DD-PBE0 on HSE06 geometries gives B on C's site next to B on Si's site in 3C-SiC [F-43m] (3C polytype, charge +1, spin 1/2, about Cs symmetry, nucleus: C with 4 Si at 1.88 to 1.91 Å, 2.96 Å from the atom with the most spin, mean of 2 alike) (remark: probably depends on the cell's size) a ¹³C isotropic hyperfine parameter a_iso of 4.99 MHz, an anisotropic ¹³C HFC A_aniso (A∥ = A_iso + 2A_aniso) of 4.08 MHz and a spin-up minus spin-down electron count in the atom's Voronoi cell of 0.036 electrons. LAK ΔSCF on r2SCAN geometries predicts that an O atom (neighbours Zn at 1.97 Å (which has 4 O), Zn at 1.98 Å (4 O), Zn at 1.99 Å (4 O), In at 2.10 Å (5 O); 3.58 Å from the defect) at an O vacancy (charge +2; the missing O was bonded to 1 In and 2 Zn; nearest metals In at 2.1 Å, Zn at 2.3 Å, Zn at 2.4 Å, Zn at 3.1 Å and Zn at 3.1 Å) in amorphous indium-zinc oxide (1:5 In:Zn) (remark: not checked against measurements; a learned potential made the glass; without the cell's charged background, about 0.2 eV higher per unit of positive charge) has an O 1s chemical shift in binding energy, referenced to the average of all O sites in the defect-free film of 0.10 eV. BEEF-vdW on rescaled rev-vdW-DF2 geometries gives the Rh_Si defect 2.6 Å beneath the Si/Ti-terminated (0001) surface of Ti5Si3 (remark: the same calculation in rev-vdW-DF2 missed its lab check on pure metals) an energy to replace one silicon atom with rhodium using the elemental solids as reservoirs of 0.84 eV and an energy of the impurity at this site relative to the same kind of site 5.1 Å deep (negative means more stable here) of -0.35 eV. r2SCAN + harmonic transition-state theory predicts that interstitial B diffusion in platinum dialuminide (PtAl2) [#225] (lowest-energy state has B occupying a Pt site with that Pt displaced, partial pressures of B2H6 and H2 both 1 bar, assuming dilute solution and no compound) (remark: not checked against measurements; the lowest interstitial has a host atom off its site, which may take a high barrier to reach; in the undisturbed crystal it would dissolve less, bind to vacancies much more strongly and perhaps move faster; reaching this path from the most stable site may cost more; beyond the dilute limit, so only a formal value) has a log10 P (permeability in atoms/m/s, T = 800 °C) of 15.2. r2SCAN gives an O atom (bonded to 1 In and 2 Ga; 2.81 Å from the defect) at an O vacancy (charge 0; the missing O was bonded to 3 Ga; nearest metals Ga at 1.5 Å, Ga at 1.6 Å, Ga at 2.6 Å, Ga at 3.5 Å and Zn at 3.5 Å) in amorphous In-Ga-Zn oxide (In:Ga:Zn = 1:4:1) (remark: not checked against measurements; a learned potential made the glass; with the core hole its sign may differ) an initial-state ΔBE(O 1s) vs. the O mean in the defect-free film of -0.08 eV and an initial-state chemical shift of the O 1s XPS binding energy from the same atom's defect-free value of 0.62 eV. LAK with a full core hole on r2SCAN geometries predicts that an O atom (neighbours Ga at 1.84 Å (which has 4 O), Ga at 1.92 Å (4 O), Zn at 1.97 Å (4 O), Zn at 2.42 Å (5 O)) in amorphous gallium-zinc oxide (1:2 Ga:Zn) (non-defective cell, melt-quench realization 1, spectrum broadened by 1 eV, photon energies calibrated using the experimental ZnO peak) (remark: not checked against measurements; a learned potential made the glass) has an oxygen K-edge photoabsorption cross section at peak 1 of 3 of 1.37 Mb, a σ_abs at O K-edge peak 2 of 3 of 0.54 Mb and an O K-edge XANES intensity at the top of peak 3 of 3 (as a cross section) of 0.37 Mb. r2SCAN ΔSCF on r2SCAN+rVV10 geometries gives a C atom (bonded to N and 3 C) of intact adsorbed Ta(NtBu)(NEt2)3 on bare NiSi(010), in the setting Pnma, whose b is the shortest axis (coverage 0.44 per nm²) (remark: not checked against measurements; the thin slab distorts; the surface is metastable, as it has a lower form; the hole is probably overscreened in this small cell; a charge-transfer final state, so the main line may lie higher) a core-level C 1s binding-energy shift (relative to C bonded to N and 3 C in gaseous Ta(NtBu)(NEt2)3, after adding the adsorbate-free surface's work function) of 0.51 eV and a final-state (screening) part of the C 1s shift (relative to C bonded to N and 3 C in gaseous Ta(NtBu)(NEt2)3, after adding the adsorbate-free surface's work function) of -1.13 eV. ωB97X-D3(BJ) predicts that the abstraction ReCl5(g) + SiCl3(g) → ReCl4(g) + SiCl4(g) has a Δ_rS(298 K, 1 bar) of -4.3 J/(mol K) and a zero-point energy correction to the reaction enthalpy of 0.6 kJ/mol. harmonic transition-state theory on rev-vdW-DF2 predicts that the reaction CH3OH* → CH3* + OH* on Ir(211) precovered with 12.8 F per nm² (1.09 nm² cell) (remark: this method missed its lab check on clean surfaces' barriers; the barrier may be far too high, as the path may not begin at the reactant's lowest pose; any barrier to entering the layer is left out) has a log10 of the probability of reaction per impinging gas molecule at 300 °C, provided the layer does not block it of -5.8. rev-vdW-DF2 gives subsurface H_i at the Si-terminated hexagonal MoSi2(10-11) surface (most stable subsurface site at depths of 2.15 to 4.3 Å, 1.4 H per nm²) a height of H relative to the top atomic plane of the clean surface of -3.31 Å, a d_min(H–Si) of 1.77 Å, a d_min(H–Mo) of 1.83 Å and a H Bader charge of -0.50 e. DLPNO-CCSD(T)/CBS//B3LYP-D4 plus ωB97M-V/SMD solvation predicts that the cleavage of the Si–N bond of the silicon nitride cluster model Si(NH2)3-NH2 by HF in aqueous solution (1 M etchant, 2 more waters treated explicitly, associative channel) (remark: this method missed its lab check; the change with temperature is unreliable; ωB97M-V's Si-N barriers are far below those from measured etch rates) has a lg(k/s⁻¹) per bond from Eyring theory at 80 °C and c(etchant) = 1 mol/L of 10.2. HSE06 predicts that the Cd_Ga-Si_Ga associate in wurtzite gallium nitride (lowest-energy configuration for each charge state) (remark: not checked against measurements) has a relaxation volume for q = +1, E_F at the VBM of 3.3 Å³, a trace of the relaxation volume tensor for q = +1, E_F at the CBM of 9.4 Å³, a slope of defect formation energy vs. (001) biaxial tensile strain, charge state +1, Fermi level at VBM of -73 meV/%, a lowest slope of formation energy vs. tensile strain among defect orientations, uniaxial stress along [100], charge +1, Fermi level at the valence band maximum of -65 meV/% and a max ∂E_form/∂ε for [100] uniaxial stress, tension positive, maximum taken over orientations, charge state q = +1, ε_F = VBM of 3 meV/%. transition-state theory on r2SCAN+rVV10 predicts that one Ti adatom on the Ru(0001) surface biaxially compressed by 3% (remark: not checked against measurements) has a hopping rate per path in the easiest direction at 25 °C of 1.9e+06 s⁻¹, a hopping rate per path in the easiest direction at 100 °C of 3.5e+07 s⁻¹, a hopping rate per path in the easiest direction at 250 °C of 9.4e+08 s⁻¹ and a hopping rate per path in the easiest direction at 400 °C of 5.8e+09 s⁻¹. HSE06 predicts that Cl on Se's site in rhombohedral Bi2Se3 [R-3m] (on the 6c site with 3 Bi neighbours at a mean 2.85 Å) (remark: a further charge may be stable; this method missed its lab check) has a q_max (stable charge states) of 1 e and a lowest stable defect charge state of 0.00 e. r2SCAN gives Mg substituting for Ir at the Σ3 (111)[1-10] symmetric tilt grain boundary in CsCl-type IrAl (substituting on the most open Ir site, one solute atom per 0.62 nm²) (remark: not checked against measurements) an impurity segregation energy with respect to a substitutional lattice site in bulk IrAl (negative if bound) of -0.85 eV. r2SCAN predicts that an extra Ag atom in organosilicate glass (SiCOH) with one methyl group to each Si (charge +2, mean over cells' lowest sites) (remark: the glass is a bond-switching model) has a Bader charge on the Ag atom of 0.89 e and a total spin magnetic moment of 1 μB. r2SCAN+rVV10 gives a shorted capacitor of polar (Pca21) HfO2 (111) between Ru(0001) electrodes (6 cation planes thick, hcp Ru strained to fit the film, abrupt single-domain model, polarization counted from cubic fluorite, with 1 O added for each outermost cation at its top interface, polarized away from the top interface, at the interface that the polarization points toward) (remark: not checked against measurements) an area-normalised count of contacts from film oxygen to electrode ruthenium of 6.7 per nm², a smallest interatomic separation between film-side O and electrode-side Ru of 2.05 Å, an average O(film)–Ru(electrode) bond length of 2.09 Å, an area-normalised count of contacts from film hafnium to electrode ruthenium of 31.2 per nm², a smallest interatomic separation between film-side Hf and electrode-side Ru of 2.99 Å and an average Hf(film)–Ru(electrode) bond length of 3.38 Å. DD-r2SCAN predicts that the Zn_In-V_In associate in bixbyite indium oxide (first In site 6-coordinate by O, mean 2.18 Å, second In site 6-coordinate by O, mean 2.19 Å, spin-only moments 0 μB (charge -2) and 1 μB (charge -3), charge -2 in a higher-lying local minimum) (remark: one charge is never the lowest (negative U); a lower electronic state was found; the pair isn't bound at some charges; one vibration describes it poorly; the host also self-traps holes; from an extrapolated curve; such barriers missed their lab check, and real ones can be far lower) has a nonradiative hole capture barrier in the Marcus approximation, charge state -3 before capture of 0.05 eV. r2SCAN+rVV10 gives Na_1 on Zn(0001) a shortest adatom–Zn bond length at the saddle point of the hop with the lowest activation energy of 2.88 Å, a saddle-point height over the outermost atom of the clean surface, lowest-energy hopping path of 2.34 Å, a Bader charge at the saddle point for the most favorable hop of 0.85 e and an absolute Hirshfeld spin moment of the adatom at the saddle point of the easiest hop of 0.00 μB. r2SCAN+rVV10 predicts that C2H4 adsorbed on a free monolayer of h-BN (coverage 0.74 per nm², intact) (remark: not checked against measurements) has an E_ad (negative values indicate attraction to the surface) of -0.19 eV. ωB97M-V//ωB97X-D3(BJ) predicts that the gas-phase dissociation CrO2H(NMe2)⁺ (rearranged) → CrO2(NMe2) + H⁺ (remark: not checked against measurements; unsure, as CCSD(T) disagrees; the double hybrid and the other functionals disagree; spin-contaminated) has a dissociation energy at 0 K of 9.12 eV. optB88-vdW on rev-vdW-DF2 geometries gives an ordered monolayer of the carboxylic acid C12H25NO2 (R-COOH → RCOO* + H*, R = 11-aminoundecyl, H* on a surface anion) on clean (101) facet of anatase-phase TiO2 (packing density 5.17 molecules/nm², 2 per supercell) (remark: not checked against measurements) a SAM formation energy per molecule vs the unfunctionalized surface and gas-phase precursor (negative if exothermic) of -2.72 eV. RPBE on rescaled rev-vdW-DF2 geometries predicts that migration of atomic silicon into the Al-terminated (001) face of θ-phase CuAl2 (1.4 Si nm⁻², incorporation from the most stable surface site into the most stable subsurface site (2.15–5 Å deep)) (remark: not checked against measurements; the saddle leads to a state with a displaced host atom) has an overall electronic energy barrier (w/o ZPVE) of 1.93 eV. r2SCAN+rVV10 predicts that perovskite CaTiO3 with 1 Sc for Ti and 1 interstitial H in 8 formula units (lowest arrangement found, stress-free, space group P1, pseudocubic axes a ≤ b ≤ c) (remark: not checked against measurements) has a cell length a of 3.811 Å, a b-axis lattice constant of 3.837 Å, a unit-cell dimension c of 3.872 Å, a cell volume per formula unit of 56.60 Å³, an average bond angle at the anions bridging octahedra of 152.1 deg and a maximum deviation from 90° of the angles between lattice vectors of 1.3 deg.